Simulation summary

According to r2SCAN, CoNiSi in #62 (remark: the magnetic order is undecided) has a site magnetic moment (max.) of 1.20 μB, a saturation magnetization of 0.00 T, an absolute value of the spin polarization at E_F of 0.00 % and an energy by which FM order is favored over the best competing order of -2 meV per magnetic atom.
At the r2SCAN+U level, SrMgV(PO₄)₂ in #2 shows a site magnetic moment (max.) of 2.21 μB, a saturation magnetization of 0.00 T and an energy by which FM order is favored over the best competing order of -42 meV per magnetic atom.
At the r2SCAN level, Fe₂Pd in #227 shows a site magnetic moment (max.) of 2.91 μB, a saturation magnetization of 1.77 T, an absolute value of the spin polarization at E_F of 53 % and an energy by which FM order is favored over the best competing order of 184 meV per magnetic atom.
According to r2SCAN, Sr₇In₃N₂ in #65 has a site magnetic moment (max.) of 0.22 μB, a saturation magnetization of 0.00 T, an absolute value of the spin polarization at E_F of 0.00 % and an energy by which FM order is favored over the best competing order of -19 meV per magnetic atom.